Computed values

HCOOH on clean GaN(10-10), coverage 1.01 per nm², reacted: split into CHO2 (on Ga) and H (on N), 1 O-H bond opened by rev-vdW-DF2//r2SCAN+rVV10 (remark: not checked against measurements; other products may be lower) -> reactive adsorption energy from the gas (negative if exothermic) -2.92 eV